DFT-LDA run on Ga4Al3N5AsP (Cm) (remark: doubtful: it includes the strain energy of another functional's geometry) finished: energy of mixing from Ga4Al3N5P2 and Ga4Al3N5As2 in the Cm structure = 1.726 meV/atom